Simulation summary

Crystal & Case & Theory & Remark & Result \\
\hline
amorphous ZrAl & melt-quenched, atoms at rest & LDA + Kubo-Greenwood on PBEsol geometries & the same calculation in r2SCAN missed its lab check on glasses; a learned potential made the glass & residual resistivity 179 μΩ cm \\
amorphous MoO$_{3}$ with 4.1 OH/nm² (model of the native oxide on Mo) & reaction [C2H5O]* + Hf(NMe2)4 → NMe2* + [C2H5O]Hf(NMe2)3 (Hf(NMe2)4 = tetrakis(dimethylamido)hafnium) at a full inhibitor layer of ethanol (bound by EtOH + OH* → C2H5O* + H2O; 3.4 per nm²), less one molecule per cell,, 10 Pa gas pressure, 1.46 nm² cell & transition-state theory on optB88-vdW//r2SCAN+rVV10 & not checked against measurements; a higher saddle may lie on the way; a structure isn't fully relaxed; from a constrained structure, not a true saddle; one patch of a glass that a learned potential made; with estimated vibrations & log10 of the net rate per site in s⁻¹, ignoring competing reactions (150 °C) 2.7; log10 of the net rate per site in s⁻¹, ignoring competing reactions (250 °C) 4.1; log10 of the net rate per site in s⁻¹, ignoring competing reactions (350 °C) 4.0 \\